We ran rev-vdW-DF2 on CHOH adsorbed on Rh(211) precovered with 1.7 hfac per nm² (1.78 nm² cell, hfac: hexafluoroacetylacetonate) (remark: the search may have missed a lower arrangement of the layer) and found that its d$_{min}$(C–Rh), adsorbate C to surface Rh is 2.04 Å, its C–H bond distance in the adsorbate is 1.10 Å, its C–O bond distance in the adsorbate is 1.35 Å and its O–H bond distance in the adsorbate is 0.98 Å.